With revPBE, we obtain for neutral silicon on the germanium site (Si(Ge)) in ordered Si0.5Ge0.5 in Pmma (32-atom cell, Ge-rich growth conditions) (remark: doubtful: it includes the strain energy of another functional's geometry) a formation enthalpy of -0.09 eV.